Simulation summary

CoAu2AgIn (P3m1), (11-20) surface, 4.3 Å film by PBEsol → total magnetic moment per atom 0.30 Bohr magnetons per atom
ScCoC$_2$, (100)-oriented slab, about 12 Å thick, with iron in place of the outermost cobalt by r²SCAN (remark: doubtful) → total magnetic moment per atom 0.09 Bohr magnetons per atom
Ti5Co4Al (P4/mmm), (110) surface, 4.1 Å film by PBEsol → total magnetic moment per atom 0.00 Bohr magnetons per atom
V$_3$CrPt$_4$ (No. 139) by r²SCAN (remark: doubtful) → total magnetic moment per atom 0.19 Bohr magnetons per atom
NbVAs$_2$Te$_2$ (No. 15) by r²SCAN → total magnetic moment per atom 0.27 Bohr magnetons per atom
Co$_2$CrS$_4$ (No. 111) by r2SCAN+rVV10 (remark: doubtful) → total magnetic moment per atom 0.51 Bohr magnetons per atom
Np$_2$Rh$_2$In(100) slab (No. 127), 11.2 Å thin film by LDA → total magnetic moment per atom 1.36 Bohr magnetons per atom
MnIr$_3$ (No. 221) by LDA → total magnetic moment per atom 0.48 Bohr magnetons per atom